Calculations on an In atom (bonded to 5 O; 3.19 Å from the defect) at interstitial H (charge +1; as a hydroxyl; nearest metals Ga at 2.4 Å, Zn at 2.6 Å, Ga at 3.2 Å, In at 3.2 Å and Ga at 3.4 Å) in low-density a-InGaZnO₄ (ρ = 4.75 g/cm³) with LAK on r2SCAN geometries (remark: such values missed their lab check, which had only other elements; a learned potential made the glass; includes a lasting rearrangement of the glass) yield a ¹¹⁵In NMR quadrupolar coupling parameter C_Q of 304 MHz.